Computed values

| Crystal | Space group | Case | Functional | Remark | Largest shift of a host atom [Å] |
|---|---|---|---|---|---|
| Hf6FeGe2 | P31m | neutral Hf interstitial, 27-atom cell | DFT-r2SCAN | doubtful: the result may have an error that comes from the set-up or the analysis | 2.305 |